First-principles data

HSE06 predicts that monoclinic AlBi2Ga3P2 [C2, monoclinic] has an excess enthalpy over a mechanical mixture of I-42d Al2PBi and I-42d Ga2PBi of 2.198 meV per atom.
MS2 predicts that monoclinic AlBiGaP [Cc, monoclinic] (remark: doubtful: it includes the strain energy of another functional's geometry) has an excess enthalpy over a mechanical mixture of I-42d Al2PBi and I-42d Ga2PBi of 1.924 meV per atom.